Computed values

formula & symmetry & case & theory & ΔE$_{f}$ [eV] \\
\hline
YScAlN$_{3}$ & #156 & neutral Y vacancy defect (site 2 of 2), 48-atom supercell, elemental reference states & GGA-PBEsol & 8.07 \\